formula; symmetry; case; method; remark; result
IrMnCrSi; -; film with its surfaces parallel to the (110) planes, ~8 Å thick, outermost Cr replaced by V; PBEsol; doubtful; "DOS within ~0.2 eV of EF 0.782 states/eV per atom; spin polarization around the Fermi energy 13.41 %; largest single-site spin moment (m_max) 3.072 μB"
CoNiCu; P4mm; -; MACE-MPA-0 (machine-learned potential); -; "modulus of rigidity (Hill average) 82.02 GPa; VRH Young's modulus 214.0 GPa; C11 311.5 GPa; C12 81.12 GPa; C13 147.0 GPa; C33 272.9 GPa"
V2TiBaO8(10-10); P-3m1; 9.5 Å thick film; r2SCAN; -; VBM depth below vacuum 7.53 eV
C8N4H24BrCl; P2_1; -; MACE-MPA-0 (machine-learned potential); -; mean atomic volume 10.2 Å³ per atom